First-principles data

r2SCAN run on Gd3GaO in Pm-3m, no. 221, (111) surface plane finished: surface energy per unit area = 1.09 J/m^2
r2SCAN run on Mn5Co6Ga in P-3m1, no. 164, (0001) surface plane finished: surface energy per unit area = 2.38 J/m^2
r2SCAN run on LuMoO4 in P-1, no. 2, (22-1) surface plane (remark: perhaps lowered by a distortion) finished: surface energy per unit area = 1.21 J/m^2
r2SCAN run on EuGe2-type calcium disilicide, (01-12) surface plane finished: surface energy per unit area = 0.88 J/m^2
r2SCAN run on YIr2Ga2 in P4/nmm, no. 129, (111) surface plane finished: surface energy per unit area = 1.64 J/m^2
r2SCAN+rVV10 run on La4O in Pm-3m, no. 221, (211) surface plane finished: surface energy per unit area = 0.94 J/m^2
r2SCAN run on Ag2CdSiTe4 in I-42m, no. 121, (001) surface plane finished: surface energy per unit area = 0.22 J/m^2
r2SCAN+rVV10 run on SrMgIn2 in Pnma, no. 62, (211) surface plane finished: surface energy per unit area = 0.76 J/m^2
r2SCAN run on NaGaO2 in Pna21, (110) surface (remark: may be polar) finished: surface energy per unit area = 1.28 J/m^2
r2SCAN+U run on NaBi2FeO6 in R3, no. 146, (10-14) surface plane finished: surface energy per unit area = 0.74 J/m^2
r2SCAN run on Cr8Re in I4/mmm, (210) surface finished: surface energy per unit area = 2.85 J/m^2
r2SCAN run on Fe7Pt6 in R-3m, no. 166, (01-15) surface plane finished: surface energy per unit area = 2.06 J/m^2
r2SCAN run on Zr3PtC in Cmcm, no. 63, (001) surface plane finished: surface energy per unit area = 2.11 J/m^2
r2SCAN+rVV10 run on InTaO3 in C2/m, (001) surface (remark: may be polar) finished: surface energy per unit area = 0.77 J/m^2
r2SCAN run on NbO(PO4) in Cc, (11-1) surface finished: surface energy per unit area = 1.03 J/m^2
r2SCAN run on BaAu3Cd2 in Cmcm, no. 63, (311) surface plane finished: surface energy per unit area = 0.65 J/m^2
r2SCAN run on CsTlHg2Se4 in I222, (011) surface finished: surface energy per unit area = 0.17 J/m^2
r2SCAN run on Ti3Rh2In3 in P-62m, (11-21) surface finished: surface energy per unit area = 1.47 J/m^2
r2SCAN+rVV10 run on PtInGe in P4/nmm, no. 129, (102) surface plane finished: surface energy per unit area = 1.22 J/m^2
r2SCAN run on In8BiAs7 in F-43m, no. 216, (111) surface plane finished: surface energy per unit area = 0.71 J/m^2
r2SCAN run on Y5Ga2O2 in Imma, (121) surface finished: surface energy per unit area = 1.07 J/m^2
r2SCAN+U run on nickel selenate in Cmcm, no. 63, (112) surface plane finished: surface energy per unit area = 0.61 J/m^2
r2SCAN run on Fe2Co3Si in P-3m1, no. 164, (10-12) surface plane finished: surface energy per unit area = 2.41 J/m^2
r2SCAN+rVV10 run on CaCd3Se4 in P-43m, no. 215, (110) surface plane finished: surface energy per unit area = 0.49 J/m^2